WMoTe4 in P-6m2, Sc substituting for Mo, 1 in 4
functional: rev-vdW-DF2
remark: doubtful
substitution energy: -0.47 eV